Within r2SCAN+rVV10 shifted to the HSE06 gap, CsKNbCl6 (P-31c) is found to have a n_o(589 nm) of 1.69 and a n (E ∥ c, λ = 589 nm) of 1.67.
CoPd2Pt2 (I4/mmm) was studied in r2SCAN, where its bulk modulus K equals 216 GPa.
PaNiAs (P-6m2) was studied in r2SCAN, where its ε_2^inter(0.5 eV) equals 60, its ε_2^inter(0.75 eV) equals 49, its ε_2^inter(1 eV) equals 30, its ε_2^inter(1.25 eV) equals 29, its ε_2^inter(1.5 eV) equals 17 and its ε_2^inter(2 eV) equals 23.
Within r2SCAN, MgZr5 (P4/mmm) is found to have a shear modulus of 35.8 GPa, a Young modulus of 92.6 GPa, a ν of 0.29, a ρ of 5.73 g/cc, a bulk modulus of 74.2 GPa and a universal anisotropy index A^U of 0.99.
Eu4AsSe3 (I4/mmm) was studied in r2SCAN+rVV10, where its shortest Eu–As bond length equals 2.99 angstrom and its shortest Eu–Se bond length equals 3.03 angstrom.
Within r2SCAN, K2Sb(SO4)F3 (P2_12_12_1) is found to have an electric field gradient V_zz at Sb of -32.5 ×10²¹ V/m², a η of the EFG at Sb of 0.10, a Sb quadrupolar coupling magnitude of 427 MHz, a highest zero-field quadrupole resonance frequency of the Sb nuclei of 128 MHz, an electric field gradient V_zz at S of -2.20 ×10²¹ V/m² and a η of the EFG at S of 0.96.
Cu3OF5 (P-1) was studied in HSE06, where its computed smallest direct band-gap energy E_g,dir equals 0.07 eV.
Ti2Ir3Zn2 (C2/m) was studied in r2SCAN, where its volume equals 14.8 A^3/atom.
Within r2SCAN, Pd3Au12In (P4/mmm) is found to have a plasma frequency of 6.15 eV, a Fermi velocity v_F (rms) of 9.73 ×10⁵ m/s, a ρ·λ of 13.5 ×10⁻¹⁶ Ω m², a lowest free-carrier plasma energy of 5.88 eV, an ω_p,max of 6.29 eV and a ρλ product along the best axis of 12.8 ×10⁻¹⁶ Ω m².
Within HSE06, K2SrTh2Mo6O24 (P-1) is found to have a computed smallest direct band-gap energy E_g,dir of 4.03 eV, a computed band gap including spin-orbit coupling of 4.01 eV and a computed minimum direct band gap with spin-orbit coupling of 4.01 eV.
GeVO4 (I4_1md) was studied in r2SCAN+U, where its largest magnetic moment from the spin density integrated over an atomic sphere equals 0.82 μ_B and its relative energy of the lowest-lying non-altermagnetic spin structure (lowest altermagnet taken as zero) equals -3.3 meV per magnetic atom.
Mg5Ag6Zn (Immm) was studied in r2SCAN (remark: metallic, and in good metals electrons carry most of the heat), where its K/G equals 2.35, its longitudinal wave speed c_L equals 4.21 km/s, its sound velocity v_T (shear mode) equals 2.19 km/s, its average acoustic velocity equals 2.45 km/s, its Debye temperature θ_D equals 281 K and its κ_min equals 0.71 W/m·K.